Simulation summary

| Compound | System | Functional | Remark | Initial-state average ICOHP of the back bonds to Si left unbroken, for surface Ni that gains 1 added F neighbours [eV] | Mean ICOHP per intact Ni–Si back bond in the modified surface, surface Ni carrying 1 added F [eV] |
|---|---|---|---|---|---|
| initially clean NiSi(010) (Pnma setting, b the shortest axis) after adsorption of 21.3 F/nm² | 1.13 nm² supercell | r²SCAN+rVV10 | a rebuilt layer, which a real surface needn't reach; from a provisional projection; the starting surface has a lower form | -2.17 | -2.61 |